{"compound": "TiSiC2", "space_group": "P3m1", "system": "P(C) (site 2 of 8), 1 in 24", "method": "PET-OMat-S (machine-learned potential)", "substitution energy [eV]": -0.1}